Formula	Case	Theory	Remark	C_Q(⁷¹Ga) [MHz]
amorphous InGaZnO4 generated with a cooling rate of 3 K/ps	Ga atom (bonded to 4 O; to 5 O without the defect; 2.10 Å from the defect) at an O vacancy (charge 0; the missing O was bonded to 2 Ga and 1 Zn; nearest metals Ga at 1.4 Å, Zn at 1.4 Å, Ga at 2.1 Å, Zn at 3.5 Å and Zn at 3.6 Å)	LAK on r²SCAN geometries	such values missed their lab check; a learned potential made the glass	-24.8
amorphous InGaZnO_x (In/Ga/Zn molar ratio 1/2/1)	Ga atom (bonded to 5 O; 2.72 Å from the defect) at an O vacancy (charge 0; the missing O was bonded to 1 Ga and 3 Zn; nearest metals Zn at 1.5 Å, Zn at 1.6 Å, Zn at 1.6 Å, Ga at 2.7 Å and In at 3.5 Å)	LAK on r²SCAN geometries	such values missed their lab check; a learned potential made the glass	25.3